Calculated properties

Compound, Symmetry, Case, Method, Remark, Result
Mg2Pd, I41/amd, "neutral Pd vacancy, 48-atom cell, Mg-rich", r²SCAN+SOC, doubtful: it includes the strain energy of another functional's geometry, defect formation energy 0.36 eV
Al3In2PAs4, No. 119, "Si_As (site 1 of 2), 1-in-12 replacement", GGA-PBEsol, -, substitution energy 1.74 eV
BaSr2Fe2O6, I4/mmm, -, GGA-PBEsol, not the ground state, formation energy per atom -2.19 eV atom⁻¹
Hf3VSe6Te2, Pm, -, PET-OMat-S (machine-learned potential), doubtful: it includes the strain energy of another functional's geometry, formation energy per atom -1.01 eV atom⁻¹